First-principles data

* Nb4InC2Bi [P-6m2]: MACE-MPA-0 (machine-learned potential) bulk modulus B 150 GPa